{"formula": "initially unpassivated, dimerized silicon (100) in the buckled p(2×2) structure, after adsorbing 10.2 chlorine atoms per nm²", "case": "reaction HCl(g) → Cl(surface) + 1/2 H2(g), 1.18 nm² cell", "xc": "HSE06//r²SCAN+rVV10", "remark": "r2SCAN+rVV10 missed its lab check on metals; a rebuilt layer, which a real surface needn't reach", "average reaction energy from zero to this coverage [eV]": -1.18}
{"formula": "reaction 1/2 [RuCl4]2(g) + 4 HI(g) → Ru(s) + 2 I2(g) + 4 HCl(g)", "xc": "r²SCAN+rVV10//rev-vdW-DF2", "remark": "this method missed its lab check, putting depositions too far uphill", "ΔE_elec of reaction [eV]": -1.04, "Gibbs reaction energy at 200 °C, all gases at 1 bar each [eV]": -1.83, "Gibbs reaction energy at 300 °C, all gases at 1 bar each [eV]": -2.01, "Gibbs reaction energy at 400 °C, all gases at 1 bar each [eV]": -2.18}
{"formula": "I4/mmm Pt2Si(112) with one adsorbed H atom per cell", "case": "137 Å² surface cell", "xc": "r²SCAN", "remark": "not checked against measurements", "k∥-conserving fraction of electron reflection": 0.79, "fraction of electrons reflected into a different band": 0.34}
{"formula": "dissociative electron attachment to gas-phase TiClI yielding I⁻ and TiCl", "xc": "PBE0-D3(BJ)//ωB97X-D3(BJ)", "remark": "not checked against measurements", "thermochemical reaction threshold ΔE(0 K) [eV]": 0.60}